Formula & Symmetry & System & Functional & Result \\
\hline
LiSrSb & Pnma & - & HSE06+D3 & magnetic moment per atom 0.00 μB per atom \\
GaAlI2Cl2 & Fmm2 & - & r2SCAN & formation energy from the elements -1.05 eV atom⁻¹ \\
AgHoTe2 & P-42_1m & - & phonons at Γ and the response to a field (PBEsol) & low-frequency dielectric constant used as input to AMSET 19.3; effective polar phonon energy 17 meV \\
barium chlorite & Imm2 & - & GW (G0W0 from r²SCAN) & calculated Eg 5.12 eV \\
W4B4C3 & P6_3/mmc & - & r2SCAN & 58.4 nm reflectivity calculated with time-dependent DFT 42.6 %; 30.4 nm reflectivity calculated with time-dependent DFT 0.52 %; TDDFT absorption depth at 58.4 nm 5.3 nm; TDDFT absorption depth at 30.4 nm 22.2 nm \\
SrCuSn3 & I4mm & - & r2SCAN & calculated Eg 0.00 eV \\
K4O(O2) & C2/m & - & r²SCAN+rVV10 & magnetic moment per atom 0.00 μB per atom \\
Na2AgTaO4 & P2/c & - & r2SCAN & formation energy from the elements -2.15 eV atom⁻¹ \\
TeOF2 & P2_1 & - & r2SCAN & highest Γ-point phonon frequency without LO–TO splitting 807 cm^-1; frequency of the most intense Raman mode in the 120–400 cm⁻¹ range 371 cm^-1; Raman scattering efficiency of the strongest peak in the 120–400 cm⁻¹ range 62.5 10⁻⁹ per cm and steradian; Raman efficiency summed over all non-longitudinal modes between 120 and 400 cm⁻¹ 390.6 10⁻⁹ per cm and steradian; peak area of the strongest Raman mode in the 120–400 cm⁻¹ region normalized to the area of the entire spectrum 5 % \\
Na5SrSnSb & R3m & - & r2SCAN & formation energy from the elements -0.46 eV atom⁻¹ \\
ZnGeP2O8 & C2/m & temperature: 300 & Boltzmann equation in PET-MAD (on a structure that the potential relaxed and DFT didn't) & phonon mean free path at 50% cumulative lattice thermal conductivity at room temperature (BTE, machine-learning potential) 3.8 nm \\
Tl2PtBr4 & I4/m & - & rev-vdW-DF2 & theoretical density 6.22 g cm⁻³; E_hull (compound itself excluded from the hull) 134 meV per atom \\